According to r2SCAN+D4, intermetallic CaMgZn₂Ga (I-4m2) has a density of states within about 0.2 eV of the Fermi energy of 0.444 states/eV per atom.
According to WC, Ti₂CN (Pnnm) has a density of states within about 0.2 eV of the Fermi energy of 0.451 states/eV per atom.
At the HSEsol level, RuCuAl (Fmmm) shows a density of states within about 0.2 eV of the Fermi energy of 0.281 states/eV per atom.
According to r2SCAN, intermetallic Ni₂PdZn₃ (P4/mmm) (at the lattice parameters of Rh₂PdZn₃) has a density of states within about 0.2 eV of the Fermi energy of 0.526 states/eV per atom, an unscreened plasma energy averaged over polarisation directions of 5.597 eV, a bare in-plane plasma frequency ω_p,ab of 5.786 eV, a ħω_p,c of 5.200 eV, a (ρλ)_avg over directions of 9.155 10⁻¹⁶ Ω m² and a resistivity–mean free path product in the basal plane of 8.747 10⁻¹⁶ Ω m².
At the HSE06 level, intermetallic HfPtNiZn (F-43m) ((111) in-plane biaxial strain of -1%) shows a density of states within about 0.2 eV of the Fermi energy of 0.446 states/eV per atom, an average v_F of 6.466 10⁵ m/s, a ΔE vs. the undeformed cell of 2.755 meV per atom and a ⟨σ_∥⟩ (tension positive) of -2.705 GPa.
At the TPSS level, scandium monosilicide (Pnma) shows a density of states within about 0.2 eV of the Fermi energy of 0.494 states/eV per atom.
According to rev-vdW-DF2, Ga₂Al₂N₃P (P3m1) ((0001) in-plane biaxial strain of +0.8%) has a density of states within about 0.2 eV of the Fermi energy of 0.048 states/eV per atom, a ΔE vs. the undeformed cell of 1.620 meV per atom and a ⟨σ_∥⟩ (tension positive) of 2.397 GPa.
At the PBEsol level, intermetallic CoPt₂Ni₂ (I4mm) shows a density of states within about 0.2 eV of the Fermi energy of 1.341 states/eV per atom, a spin polarisation in the vicinity of the Fermi level of -60.10 %, a Voigt–Reuss–Hill shear modulus of 107.2 GPa, an E_Hill of 281.3 GPa, an elastic constant C11 of 432.3 GPa and an elastic constant C12 of 135.9 GPa.
At the HISS level, intermetallic Ta₃Pb (Cmcm) shows a density of states within about 0.2 eV of the Fermi energy of 0.413 states/eV per atom.
At the LDA level, ordered TiS₀.₅Se₁.₅ (Pm) shows a density of states within about 0.2 eV of the Fermi energy of 0.281 states/eV per atom.
At the HSE12 level, intermetallic Ag₃Cd (Pm-3m) (at the lattice parameters of Ag₃In) (remark: doubtful: the k-mesh, or the interpolation on it, may be too coarse) shows a density of states within about 0.2 eV of the Fermi energy of 0.269 states/eV per atom and an average v_F of 13.16 10⁵ m/s.
According to r2SCAN, intermetallic Au₂CuAl (P4/mmm) has a density of states within about 0.2 eV of the Fermi energy of 0.252 states/eV per atom and an average v_F of 11.57 10⁵ m/s.
According to PBEsol, CaNiCu2 (R3m) has a density of states within about 0.2 eV of the Fermi energy of 0.449 states/eV per atom and an average v_F of 5.579 10⁵ m/s.
According to HSE06, Zr₃TaC₂N₂ (R-3m) has a density of states within about 0.2 eV of the Fermi energy of 0.258 states/eV per atom, a Voigt–Reuss–Hill shear modulus of 191.1 GPa, an E_Hill of 467.5 GPa, an elastic constant C11 of 525.2 GPa, an elastic constant C12 of 139.6 GPa and an elastic constant C13 of 175.3 GPa.
At the r2SCAN level, Ba2ZnSbO6 (Fm-3m) (on the lattice of Ba2MgSbO6) shows a density of states within about 0.2 eV of the Fermi energy of 0.971 states/eV per atom.
At the LDA level, intermetallic SrMg₂InSn (I4mm) (+5.4% [110]/[001] shear strain) shows a density of states within about 0.2 eV of the Fermi energy of 0.265 states/eV per atom, a ΔE vs. the undeformed cell of 8.412 meV per atom and a stress in shear of 1.871 GPa.
According to r2SCAN, intermetallic Sr₂PdZn (R3m) has a density of states within about 0.2 eV of the Fermi energy of 0.574 states/eV per atom, an unscreened plasma energy averaged over polarisation directions of 4.066 eV, a bare in-plane plasma frequency ω_p,ab of 4.136 eV, a ħω_p,c of 3.921 eV, a (ρλ)_avg over directions of 19.25 10⁻¹⁶ Ω m² and a resistivity–mean free path product in the basal plane of 18.66 10⁻¹⁶ Ω m².
At the HISS+SOC level, LaAuGe (lanthanum gold germanide) (P-6m2) shows a density of states within about 0.2 eV of the Fermi energy of 0.437 states/eV per atom and an average v_F of 3.760 10⁵ m/s.
According to r2SCAN, intermetallic MgNi₂Al (P4/mmm) has a density of states within about 0.2 eV of the Fermi energy of 0.536 states/eV per atom and an average v_F of 4.835 10⁵ m/s.
According to OFR2, Zr5Cr (P4/mmm) has a density of states within about 0.2 eV of the Fermi energy of 1.365 states/eV per atom, a spin polarisation in the vicinity of the Fermi level of -21.49 % and a largest atomic spin magnetic moment of 2.432 μB.
According to PBEsol, PdCuS₂ (palladium copper sulfide) (Pmna) has a density of states within about 0.2 eV of the Fermi energy of 0.276 states/eV per atom, a Voigt–Reuss–Hill shear modulus of 13.18 GPa, an E_Hill of 37.88 GPa, a Hill-averaged Poisson ratio of 0.437, a polycrystalline longitudinal elastic wave velocity v_l of 4.654 km s⁻¹ and an aggregate shear-wave velocity V_S of 1.559 km s⁻¹.
At the HISS level, B2 PdCu (Pm-3m) shows a density of states within about 0.2 eV of the Fermi energy of 0.177 states/eV per atom and an average v_F of 11.11 10⁵ m/s.
According to vdW-DF3-opt1, intermetallic Nb₃Mo₃RuIr (Pmm2) has a density of states within about 0.2 eV of the Fermi energy of 1.007 states/eV per atom.
At the r2SCAN level, Mn3FeNi2 (P4/mmm) (-1.5% biaxial strain in the (110) plane) shows a density of states within about 0.2 eV of the Fermi energy of 0.479 states/eV per atom, a spin polarisation in the vicinity of the Fermi level of -48.10 %, a largest atomic spin magnetic moment of 3.705 μB, a ΔE vs. the undeformed cell of 30.71 meV per atom and a ⟨σ_∥⟩ (tension positive) of -10.68 GPa.
At the PBEsol+U level, LuIrSi₃ (lutetium iridium silicide) (I4mm) shows a density of states within about 0.2 eV of the Fermi energy of 0.265 states/eV per atom.
According to r2SCAN, intermetallic Nb₂Pd (Fmmm) ((100) in-plane biaxial strain of -1%) has a density of states within about 0.2 eV of the Fermi energy of 0.667 states/eV per atom, an average v_F of 5.253 10⁵ m/s, a ΔE vs. the undeformed cell of 1.706 meV per atom and a ⟨σ_∥⟩ (tension positive) of -1.604 GPa.
At the MS2 level, intermetallic SrIrNiZn (R3m) shows a density of states within about 0.2 eV of the Fermi energy of 0.553 states/eV per atom and an average v_F of 3.659 10⁵ m/s.
According to PBEsol, intermetallic MnIrCu₂ (I4/mmm) has a density of states within about 0.2 eV of the Fermi energy of 0.771 states/eV per atom, an average v_F of 3.093 10⁵ m/s, a spin polarisation in the vicinity of the Fermi level of 34.62 %, a Voigt–Reuss–Hill shear modulus of 68.96 GPa, an E_Hill of 185.4 GPa and an elastic constant C11 of 241.4 GPa.
According to r2SCAN, Hf₃VN₄ (hafnium vanadium nitride) (P-6m2) (at the lattice parameters of Hf₃NbN₄) has a density of states within about 0.2 eV of the Fermi energy of 0.512 states/eV per atom.
At the optPBE-vdW level, intermetallic TiTaNi (Fmmm) shows a density of states within about 0.2 eV of the Fermi energy of 1.055 states/eV per atom.
According to MS0, L21 FeCo₂Ge (-0.8% [111] uniaxial strain) has a density of states within about 0.2 eV of the Fermi energy of 0.257 states/eV per atom, an average v_F of 6.264 10⁵ m/s, a spin polarisation in the vicinity of the Fermi level of 20.71 %, a largest atomic spin magnetic moment of 3.044 μB, a ΔE vs. the undeformed cell of 0.714 meV per atom and an axial stress under uniaxial loading (tensile positive) of -2.864 GPa.
At the HSE06 level, intermetallic Ir₂TiAl₄ (R-3m) (at the lattice parameters of Ir₂CuAl₄) shows a density of states within about 0.2 eV of the Fermi energy of 0.219 states/eV per atom.